Calculated properties

At the HSE level, the (10-10) surface of MoNi5 (P-62m) (15.1 Å film) (remark: doubtful: it includes the strain energy of another functional's geometry) shows a surface energy per unit area of 2.42 J/m^2.